Computed values

HSE12 predicts that Fe8N (space group I4/mmm) has a net spin moment of 2.52 μ_B/atom. Experiment gives it a saturation moment per atom of 2.09 μB (α'').
r2SCAN gives a neutral H vacancy (2-fold site) in Ba2CdH6 (space group I4/mmm) (36-atom cell) (remark: doubtful: the moment doesn't fit the electron count, so bands are partly filled on this k-mesh) a calculated largest E$_g$ near the Fermi energy of 0.337 eV and a calculated occupied-unoccupied gap of 0.000 eV.
TPSS predicts that GeSe (space group R-3m) (remark: doubtful: it includes the strain energy of another functional's geometry) has a formation energy of -0.28 eV atom⁻¹. Experiment gives GeSe (Pnma) a formation enthalpy of -50.3 kJ/mol, or -0.261 eV/atom (298.15 K, fluorine combustion calorimetry).
r2SCAN+D3(BJ)-ATM predicts that neutral $\mathrm{Zr_{i}}$ in Na$_2$ZrF$_6$ (space group P-31m, no. 162) (27-atom cell, from the pure elements) has an E$_{form}$ of 3.65 eV.
PBEsol predicts that Cr substituting for Nb in ZrNbMn4 (space group F-43m) (1 in 4) has a D(E) averaged from about 0.4 eV below to about 0.4 eV above E$_F$ of 1.393 states/eV per atom, a degree of spin polarisation around E$_F$ of 12.18 %, a M$_{tot}$ per cell of 11.04 μ_B and a highest spin magnetic moment among all atomic sites of 1.923 μ_B.
HSE06 gives the (11-20) surface of CdZnSe2 (space group R3m) (10.3 Å film) a CBM depth below vacuum of 3.91 eV.
r2SCAN predicts that $\mathrm{Cd_{Pt}}$ (site 2 of 2) in Ni3Ti-type TiPt$_3$ (8.33% Cd) has a D(E) averaged from about 0.4 eV below to about 0.4 eV above E$_F$ of 0.609 states/eV per atom.
r2SCAN predicts that neutral $\mathrm{Nb_{Mo}}$ (site 2 of 4) in NbMo$_{15}$ (space group Pm-3m, no. 221) (32-atom cell) has an average nearest-neighbor outward relaxation at the defect site of 0.021 angstrom and a largest displacement magnitude among host-lattice atoms of 0.021 angstrom.